DFT results

## ordered Sn0.25Si0.75AsS (space group P1, triclinic)
r2SCAN+D3(BJ) results
remark: doubtful: the cell and its end members may not have kept one structure
enthalpy of mixing ΔH_mix from the P-1 end members SiAsS and SnAsS: 11.62 meV/atom